First-principles data

Formula, Space group, Case, Method, Result, measured
Cs2PbCl6, P-3m1, -, the Bethe-Salpeter equation (on r2SCAN's bands), binding energy of the lowest singlet exciton by the Bethe-Salpeter equation 1.240 eV; height of the first bright exciton above the lowest singlet 471 meV; total oscillator strength of the first bright exciton 0.53 per nm³; height of the lowest singlet exciton above the lowest triplet 213.1 meV, -
Li₂GeSiO₅, "Cm, monoclinic", gap: G0W0, the Bethe-Salpeter equation (on r2SCAN's bands), binding energy of the lowest singlet exciton by the Bethe-Salpeter equation 1.507 eV; height of the first bright exciton above the lowest singlet 0.000 meV; separation of the lowest singlet from the first that isn't dark 0.000 meV; total oscillator strength of the first bright exciton 0.49 per nm³; best-polarised oscillator strength of the first bright exciton 1.5 per nm³; height of the lowest singlet exciton above the lowest triplet 425.1 meV, -
Pb₂BaCl₆, "P6̄2m, hexagonal", -, the Bethe-Salpeter equation (on r2SCAN's bands), binding energy of the lowest singlet exciton by the Bethe-Salpeter equation 0.362 eV; height of the first bright exciton above the lowest singlet 0.000 meV; total oscillator strength of the first bright exciton 2.54 per nm³; best-polarised oscillator strength of the first bright exciton 7.6 per nm³; height of the lowest singlet exciton above the lowest triplet 193.9 meV, -
KInBr2, R-3m, -, the Bethe-Salpeter equation (on r2SCAN's bands), binding energy of the lowest singlet exciton by the Bethe-Salpeter equation 0.400 eV; height of the first bright exciton above the lowest singlet 0.000 meV; separation of the lowest singlet from the first that isn't dark 0.000 meV; total oscillator strength of the first bright exciton 0.31 per nm³; best-polarised oscillator strength of the first bright exciton 0.9 per nm³, -
ordered Sr₀.₅Ca₀.₅HF, "P2₁/m, monoclinic", -, the Bethe-Salpeter equation (on r2SCAN's bands), binding energy of the lowest singlet exciton by the Bethe-Salpeter equation 1.207 eV; height of the first bright exciton above the lowest singlet 0.000 meV; separation of the lowest singlet from the first that isn't dark 0.000 meV; total oscillator strength of the first bright exciton 2.44 per nm³; best-polarised oscillator strength of the first bright exciton 7.3 per nm³; height of the lowest singlet exciton above the lowest triplet 486.3 meV, -
Y₂CF₂, "P3̄m1, trigonal", -, the Bethe-Salpeter equation (on r2SCAN's bands), binding energy of the lowest singlet exciton by the Bethe-Salpeter equation 0.277 eV; height of the first bright exciton above the lowest singlet 7 meV; total oscillator strength of the first bright exciton 2.91 per nm³; height of the lowest singlet exciton above the lowest triplet 55.5 meV, -
Cs₂Se₂O₅, "C2/c, monoclinic", gap: G0W0, the Bethe-Salpeter equation (on r2SCAN's bands), binding energy of the lowest singlet exciton by the Bethe-Salpeter equation 2.039 eV; height of the first bright exciton above the lowest singlet 65 meV; separation of the lowest singlet from the first that isn't dark 65 meV; total oscillator strength of the first bright exciton 0.66 per nm³; best-polarised oscillator strength of the first bright exciton 2.0 per nm³; height of the lowest singlet exciton above the lowest triplet 709.9 meV, -
SrCd2BrCl5, P3m1, -, the Bethe-Salpeter equation (on r2SCAN's bands), binding energy of the lowest singlet exciton by the Bethe-Salpeter equation 0.345 eV; height of the lowest singlet exciton above the lowest triplet 230.0 meV, -
ZnCrO4, Cmcm, -, the Bethe-Salpeter equation (on r2SCAN's bands), binding energy of the lowest singlet exciton by the Bethe-Salpeter equation 0.856 eV; height of the first bright exciton above the lowest singlet 219 meV; separation of the lowest singlet from the first that isn't dark 0.000 meV; total oscillator strength of the first bright exciton 0.50 per nm³; best-polarised oscillator strength of the first bright exciton 1.5 per nm³; height of the lowest singlet exciton above the lowest triplet 427.2 meV, -
CeNF, "R3̄m, rhombohedral", -, the Bethe-Salpeter equation (on r2SCAN's bands), binding energy of the lowest singlet exciton by the Bethe-Salpeter equation 0.432 eV; height of the first bright exciton above the lowest singlet 150 meV; height of the lowest singlet exciton above the lowest triplet 42.9 meV, -
BeLi₂O₂, "P3̄m1, trigonal", gap: G0W0, the Bethe-Salpeter equation (on r2SCAN's bands), binding energy of the lowest singlet exciton by the Bethe-Salpeter equation 0.786 eV; height of the first bright exciton above the lowest singlet 0.000 meV; total oscillator strength of the first bright exciton 7.05 per nm³; best-polarised oscillator strength of the first bright exciton 21.1 per nm³; height of the lowest singlet exciton above the lowest triplet 217.4 meV, -
Li6Mg5In4Cl20, I4/mmm, -, the Bethe-Salpeter equation (on r2SCAN's bands), binding energy of the lowest singlet exciton by the Bethe-Salpeter equation 0.786 eV; height of the first bright exciton above the lowest singlet 0.000 meV; separation of the lowest singlet from the first that isn't dark 0.000 meV; total oscillator strength of the first bright exciton 3.99 per nm³; best-polarised oscillator strength of the first bright exciton 6.0 per nm³, -
InRhCl6, P312, -, the Bethe-Salpeter equation (on r2SCAN's bands), binding energy of the lowest singlet exciton by the Bethe-Salpeter equation 1.896 eV; separation of the first bright exciton from the lowest singlet 1476 meV; total oscillator strength of the first bright exciton 0.25 per nm³; best-polarised oscillator strength of the first bright exciton 0.4 per nm³; height of the lowest singlet exciton above the lowest triplet 411.9 meV, -
GaBF₄, "I4̄2m, tetragonal", -, the Bethe-Salpeter equation (on r2SCAN's bands), binding energy of the lowest singlet exciton by the Bethe-Salpeter equation 1.594 eV; height of the first bright exciton above the lowest singlet 0.000 meV; total oscillator strength of the first bright exciton 12.74 per nm³; best-polarised oscillator strength of the first bright exciton 19.1 per nm³; height of the lowest singlet exciton above the lowest triplet 2169.8 meV, -
CaRbH₂F, "P4/mmm, tetragonal", -, the Bethe-Salpeter equation (on r2SCAN's bands), binding energy of the lowest singlet exciton by the Bethe-Salpeter equation 0.852 eV; height of the first bright exciton above the lowest singlet 0.000 meV; separation of the lowest singlet from the first that isn't dark 0.000 meV; total oscillator strength of the first bright exciton 2.66 per nm³; best-polarised oscillator strength of the first bright exciton 4.0 per nm³; height of the lowest singlet exciton above the lowest triplet 417.3 meV, -
HfK₂Se₃, "P3̄1m, trigonal", gap: G0W0, the Bethe-Salpeter equation (on r2SCAN's bands), binding energy of the lowest singlet exciton by the Bethe-Salpeter equation 0.424 eV; separation of the first bright exciton from the lowest singlet 0.000 meV; separation of the lowest singlet from the first that isn't dark 0.000 meV; total oscillator strength of the first bright exciton 2.01 per nm³; best-polarised oscillator strength of the first bright exciton 3.0 per nm³; height of the lowest singlet exciton above the lowest triplet 76.6 meV, -
rocksalt BaO, -, gap: G0W0, the Bethe-Salpeter equation (on r2SCAN's bands), binding energy of the lowest singlet exciton by the Bethe-Salpeter equation 0.347 eV; height of the first bright exciton above the lowest singlet 227 meV; separation of the lowest singlet from the first that isn't dark 227 meV; height of the lowest singlet exciton above the lowest triplet 18.2 meV, exciton binding energy 56 meV
BaSbO₂Cl, "Cmcm, orthorhombic", -, the Bethe-Salpeter equation (on r2SCAN's bands), binding energy of the lowest singlet exciton by the Bethe-Salpeter equation 0.836 eV; height of the first bright exciton above the lowest singlet 748 meV; separation of the lowest singlet from the first that isn't dark 400 meV; total oscillator strength of the first bright exciton 0.24 per nm³; best-polarised oscillator strength of the first bright exciton 0.7 per nm³; height of the lowest singlet exciton above the lowest triplet 385.7 meV, -
ordered Cs₀.₅Rb₀.₅CuSe, "P2₁/m, monoclinic", -, the Bethe-Salpeter equation (on r2SCAN's bands), binding energy of the lowest singlet exciton by the Bethe-Salpeter equation 0.519 eV; height of the first bright exciton above the lowest singlet 0.000 meV; separation of the lowest singlet from the first that isn't dark 0.000 meV; total oscillator strength of the first bright exciton 2.14 per nm³; best-polarised oscillator strength of the first bright exciton 6.4 per nm³; height of the lowest singlet exciton above the lowest triplet 66.7 meV, -
Ba₂KNH₂, "P3̄m1, trigonal", -, the Bethe-Salpeter equation (on r2SCAN's bands), binding energy of the lowest singlet exciton by the Bethe-Salpeter equation 0.572 eV; height of the first bright exciton above the lowest singlet 201 meV; total oscillator strength of the first bright exciton 0.19 per nm³; height of the lowest singlet exciton above the lowest triplet 86.9 meV, -
wolframite InTaO4, P2/c, -, the Bethe-Salpeter equation (on r2SCAN's bands), binding energy of the lowest singlet exciton by the Bethe-Salpeter equation 0.733 eV; height of the first bright exciton above the lowest singlet 111 meV; total oscillator strength of the first bright exciton 0.14 per nm³; best-polarised oscillator strength of the first bright exciton 0.4 per nm³; height of the lowest singlet exciton above the lowest triplet 109.1 meV, -
CrAgKO₄, "Cmcm, orthorhombic", -, the Bethe-Salpeter equation (on r2SCAN's bands), binding energy of the lowest singlet exciton by the Bethe-Salpeter equation 0.705 eV; height of the first bright exciton above the lowest singlet 0.000 meV; separation of the lowest singlet from the first that isn't dark 0.000 meV; total oscillator strength of the first bright exciton 0.18 per nm³; best-polarised oscillator strength of the first bright exciton 0.5 per nm³; height of the lowest singlet exciton above the lowest triplet 200.1 meV, -
Na₂RbPO₄, "I4̄2m, tetragonal", -, the Bethe-Salpeter equation (on r2SCAN's bands), binding energy of the lowest singlet exciton by the Bethe-Salpeter equation 1.179 eV; height of the lowest singlet exciton above the lowest triplet 184.2 meV, -
SrBF₆H, "P2, monoclinic", gap: G0W0, the Bethe-Salpeter equation (on r2SCAN's bands), binding energy of the lowest singlet exciton by the Bethe-Salpeter equation 1.842 eV; height of the first bright exciton above the lowest singlet 0.000 meV; separation of the lowest singlet from the first that isn't dark 0.000 meV; total oscillator strength of the first bright exciton 0.25 per nm³; best-polarised oscillator strength of the first bright exciton 0.8 per nm³; height of the lowest singlet exciton above the lowest triplet 112.5 meV, -